* Ru(0001)-p(2×2)-O (θ = 1/4, hcp sites), N atom (bonded to 2 C and Zr, and to Ru of the surface) of intact adsorbed ZrCp(NMe2)3, coverage 0.99 per nm²: RPBE ΔSCF on r2SCAN+rVV10 geometries (remark: its lab check passed, but had no case like this) binding energy of the N 1s photoemission line (zero at the Fermi level, calibrated using one measured line) 398.00 eV
* K–Sb pair (neutral atoms, isolated), lowest electronic state found, positive if the Sb end is positive: scalar-relativistic r2SCAN dipole moment at a separation of 0.25 Å 2.64 D, dipole moment at a separation of 0.3 Å 4.45 D, dipole moment at a separation of 0.35 Å 2.36 D, dipole moment at a separation of 0.4 Å -3.45 D, dipole moment at a separation of 0.45 Å -3.66 D, dipole moment at a separation of 0.5 Å -3.58 D
* wurtzite zinc monoxide (space group P63mc), Sn_{Zn}-Sn_{Zn} complex, charge +2: r²SCAN Bader partial charge q on one oxygen atom lying 1.6 Å from the defect center -1.26 e, mean Bader charge per atom for 4 O atoms lying 2.6 Å from the defect center -1.27 e, Bader partial charge q on one zinc atom lying 2.8 Å from the defect center 1.26 e, Bader partial charge q on one zinc atom lying 2.9 Å from the defect center 1.26 e, mean Bader charge per atom for 2 O atoms lying 3.3 Å from the defect center -1.27 e, mean Bader charge per atom for 2 O atoms lying 3.6 Å from the defect center -1.28 e
* Hf-substituted perovskite SrTiO3 (1 Hf on Ti sites per 4 formula units), (001) film at -1% biaxial strain, space group P1, pseudocubic axes a ≤ b: DFT-LDA (remark: not checked against measurements; functionals give different space groups; for one orientation of the dopants; omits the quantum motion that keeps real SrTiO3 non-polar; includes local shifts around the defects) average polar shift of Ti in the a direction 0.001 angstrom, average b-axis polar displacement of titanium atoms 0.001 angstrom, c component of the average Ti polar displacement 0.074 angstrom